PBEsol+DMFT gives Hf3Zr3FeBi2 intermetallic (#189) a largest lasting moment of a d shell in the paramagnet of 0.400 μB, a largest instantaneous moment of a d shell of 1.791 μB and a mass enhancement of the quasiparticles of 1.133.
PBEsol+DMFT predicts that NbIrGa5 intermetallic (#123) (constrained to the ZrIrGa5 lattice) has a largest lasting moment of a d shell in the paramagnet of 0.227 μB, a largest instantaneous moment of a d shell of 1.764 μB and a mass enhancement of the quasiparticles of 1.089.
PBEsol+DMFT predicts that Cu3Au-type Ni3In (shear strain of +3% between the [001] and [110] directions) has a largest lasting moment of a d shell in the paramagnet of 0.202 μB, a largest instantaneous moment of a d shell of 1.000 μB and a mass enhancement of the quasiparticles of 1.897.
PBEsol+DMFT predicts that Mn2Pt2Ni3 intermetallic (#65) has a largest lasting moment of a d shell in the paramagnet of 3.751 μB and a largest instantaneous moment of a d shell of 3.878 μB.
PBEsol+DMFT predicts that WFe2Ni intermetallic (#123) (under biaxial strain of +0.8% in the (001) plane) has a largest lasting moment of a d shell in the paramagnet of 0.496 μB, a largest instantaneous moment of a d shell of 1.825 μB and a mass enhancement of the quasiparticles of 1.659.
PBEsol+DMFT gives iron zinc titanium oxide (FeZnTi2O6) (#146) a largest lasting moment of a d shell in the paramagnet of 3.810 μB and a largest instantaneous moment of a d shell of 3.842 μB.
PBEsol+DMFT predicts that manganese phosphide (Mn3P) (#63) (ε_[010] = -0.8%, uniaxial) has a largest lasting moment of a d shell in the paramagnet of 1.760 μB, a largest instantaneous moment of a d shell of 2.556 μB and a mass enhancement of the quasiparticles of 3.798.
PBEsol+DMFT predicts that Co2Ni2GeSi (P4mm) (on the lattice of Pt2Ni2GeSi) has a largest lasting moment of a d shell in the paramagnet of 0.672 μB, a largest instantaneous moment of a d shell of 1.516 μB and a mass enhancement of the quasiparticles of 1.958.
PBEsol+DMFT predicts that Lu2IrCo (P4/mmm) (at 10 GPa) has a largest lasting moment of a d shell in the paramagnet of 0.396 μB, a largest instantaneous moment of a d shell of 1.466 μB and a mass enhancement of the quasiparticles of 1.659.
PBEsol+DMFT predicts that SrNbNO2 (Ima2) has a largest lasting moment of a d shell in the paramagnet of 0.030 μB and a largest instantaneous moment of a d shell of 1.468 μB.
PBEsol+DMFT predicts that calcium nickel nitride (CaNiN) (#123) has a largest lasting moment of a d shell in the paramagnet of 0.160 μB, a largest instantaneous moment of a d shell of 1.022 μB and a mass enhancement of the quasiparticles of 1.456.
PBEsol+DMFT predicts that L12 Pd3Sn has a largest lasting moment of a d shell in the paramagnet of 0.000 μB, a largest instantaneous moment of a d shell of 0.673 μB and a mass enhancement of the quasiparticles of 1.026.
PBEsol+DMFT gives V5Ru4Co (P4/mmm) (-0.75% biaxial strain in the (001) plane) a largest lasting moment of a d shell in the paramagnet of 0.917 μB, a largest instantaneous moment of a d shell of 1.930 μB and a mass enhancement of the quasiparticles of 1.803.
PBEsol+DMFT predicts that Mn2CoS2O4 (#8) (ε_[010] = -1.6%, uniaxial) has a largest lasting moment of a d shell in the paramagnet of 3.025 μB and a largest instantaneous moment of a d shell of 3.241 μB.
PBEsol+DMFT predicts that NbFeIrNi intermetallic (#47) (under biaxial strain of -3% in the (001) plane) has a largest lasting moment of a d shell in the paramagnet of 0.764 μB, a largest instantaneous moment of a d shell of 1.892 μB and a mass enhancement of the quasiparticles of 1.829.
PBEsol+DMFT predicts that samarium nickel silicide (SmNiSi) (#109) has a largest lasting moment of a d shell in the paramagnet of 0.053 μB, a largest instantaneous moment of a d shell of 1.003 μB and a mass enhancement of the quasiparticles of 1.117.
PBEsol+DMFT gives ordered MnS0.5Se0.5 (#141) (remark: not the ground state) a largest lasting moment of a d shell in the paramagnet of 4.527 μB and a largest instantaneous moment of a d shell of 4.567 μB.
PBEsol+DMFT predicts that lanthanum ruthenium lead silicide (LaRuPbSi) (#11) (ε_[010] = +2%, uniaxial) has a largest lasting moment of a d shell in the paramagnet of 0.038 μB, a largest instantaneous moment of a d shell of 1.452 μB and a mass enhancement of the quasiparticles of 1.057.
PBEsol+DMFT predicts that Fe2Pt3Ni2 intermetallic (#8) (under biaxial strain of -3% in the (010) plane) has a largest lasting moment of a d shell in the paramagnet of 2.558 μB and a largest instantaneous moment of a d shell of 2.780 μB.
PBEsol+DMFT predicts that ordered Ni3Zn0.5Cd0.5 (#187) has a largest lasting moment of a d shell in the paramagnet of 0.250 μB, a largest instantaneous moment of a d shell of 0.992 μB and a mass enhancement of the quasiparticles of 2.118.
PBEsol+DMFT predicts that strontium copper oxide (SrCuO2) (#63) (ε_[010] = -1%, uniaxial) has a largest lasting moment of a d shell in the paramagnet of 0.926 μB and a largest instantaneous moment of a d shell of 0.972 μB.
PBEsol+DMFT predicts that NbPtS2Se2 (#6) has a largest lasting moment of a d shell in the paramagnet of 0.142 μB, a largest instantaneous moment of a d shell of 1.685 μB and a mass enhancement of the quasiparticles of 1.057.
PBEsol+DMFT gives Ru3Co2Rh3 (Pmm2) a largest lasting moment of a d shell in the paramagnet of 0.573 μB, a largest instantaneous moment of a d shell of 1.607 μB and a mass enhancement of the quasiparticles of 1.496.
PBEsol+DMFT predicts that CuZnS2O8 (#12) has a largest lasting moment of a d shell in the paramagnet of 0.962 μB and a largest instantaneous moment of a d shell of 0.985 μB.
PBEsol+DMFT predicts that V3Si5C8 (#156) (constrained to the Nb3Si5C8 lattice) has a largest lasting moment of a d shell in the paramagnet of 0.419 μB, a largest instantaneous moment of a d shell of 1.749 μB and a mass enhancement of the quasiparticles of 1.320.
PBEsol+DMFT gives LaFeCN (#129) (under 15 GPa pressure) a largest lasting moment of a d shell in the paramagnet of 0.228 μB, a largest instantaneous moment of a d shell of 1.722 μB and a mass enhancement of the quasiparticles of 1.371.
PBEsol+DMFT predicts that cobalt germanide (CoGe2) (#139) has a largest lasting moment of a d shell in the paramagnet of 0.162 μB, a largest instantaneous moment of a d shell of 1.402 μB and a mass enhancement of the quasiparticles of 1.290.
PBEsol+DMFT gives erbium cobalt carbide (ErCoC) (#131) (ε_[100] = +1.6%, uniaxial) a largest lasting moment of a d shell in the paramagnet of 0.663 μB, a largest instantaneous moment of a d shell of 1.555 μB and a mass enhancement of the quasiparticles of 2.147.
PBEsol+DMFT gives calcium nickel silicide (CaNi3Si2) (#191) a largest lasting moment of a d shell in the paramagnet of 0.055 μB, a largest instantaneous moment of a d shell of 0.955 μB and a mass enhancement of the quasiparticles of 1.147.
PBEsol+DMFT gives MoSn2S4Se2 (#12) a largest lasting moment of a d shell in the paramagnet of 1.370 μB and a largest instantaneous moment of a d shell of 2.165 μB.
PBEsol+DMFT predicts that FeCoPd4Ni10 (C2/m) has a largest lasting moment of a d shell in the paramagnet of 2.524 μB and a largest instantaneous moment of a d shell of 2.757 μB.
PBEsol+DMFT predicts that praseodymium copper oxide (PrCuO3) (#167) (shear strain of +1.12% between the [11-20] and [0001] directions) has a largest lasting moment of a d shell in the paramagnet of 0.129 μB, a largest instantaneous moment of a d shell of 0.942 μB and a mass enhancement of the quasiparticles of 1.344.